r2SCAN+rVV10 run on Ta2Mo2Se5Te3 (P3m1, #156), substitutional iodine impurity at the tellurium site (I_Te) (site 1 of 3), 1 in 9 (remark: doubtful) finished: spin polarization around the Fermi energy = -0.79 %, net spin magnetization integrated over the cell = 2.451 μB
HSE06+D3(BJ) run on HfZrSn2S8 (P2/m, #10), neutral interstitial copper (Cu_i), 24-atom cell, from the pure elements (remark: doubtful: it includes the strain energy of another functional's geometry) finished: E_f = -0.51 eV
hybrid DFT (HSE06) run on KGaPo2 (100) surface (I4/mcm, #140), 8.7 Å film finished: electron affinity = 3.57 eV
DFT (r2SCAN) run on HfTiZr4N2 (C2/m, #12) finished: density of electronic states g(E) within roughly 0.4 eV on either side of the Fermi level = 0.592 states/eV per atom, ΔH_mix relative to HfZr2N (Immm) and TiZr2N (Immm) = 9.204 meV/atom
DD-r2SCANH run on beta-Al2TiO5 (Cmcm), Hf substituting for Ti, 1 in 6 finished: theoretical widest band gap in the vicinity of the Fermi level = 6.095 eV, theoretical highest occupied to lowest unoccupied eigenvalue gap = 6.095 eV
SOGGA run on Nb4NiPt3Si8 (I-42m, #121) finished: density of electronic states g(E) within roughly 0.4 eV on either side of the Fermi level = 0.476 states/eV per atom, ΔH_mix relative to NbNiSi2 (P4/nmm) and NbPtSi2 (P4/nmm) = -4.808 meV/atom
vdW-DF3-opt1 run on Zr2Ti2C3 (010) surface (C2/m, #12), 8.1 Å film finished: work function Φ = 3.43 eV
DFT (r2SCAN) run on ScIrCoSn (F-43m, #216) finished: unit-cell parameter a = 6.352 Å, D_calc = 10.75 g/cm³, average nearest-neighbor distance = 2.750 Å, shortest interatomic distance = 2.750 Å
DFT (r2SCAN) run on Li2CuSn2 (I41/amd) finished: density of electronic states g(E) within roughly 0.2 eV on either side of the Fermi level = 0.261 states/eV per atom
hybrid DFT (HSE06) run on BaSr3La2O6 (C2, #5) (remark: doubtful: it includes the strain energy of another functional's geometry) finished: ΔH_mix relative to Ba2LaO3 (Immm) and Sr2LaO3 (Immm) = 5.422 meV/atom
DFT (PBEsol) run on Ti2Ta4Nb (010) surface (P-1, #2), 6.1 Å film finished: theoretical Eg = 0.00 eV
hybrid DFT (HSE06) run on Y4ZnSe3 (Pm-3m), Ni substituting for Zn, 1 in 4 (remark: doubtful: the moment doesn't fit the electron count, so bands are partly filled on this k-mesh) finished: theoretical highest occupied to lowest unoccupied eigenvalue gap = 0.000 eV, net spin magnetization integrated over the cell = 1.755 μB, largest atomic spin magnetic moment = 0.114 μB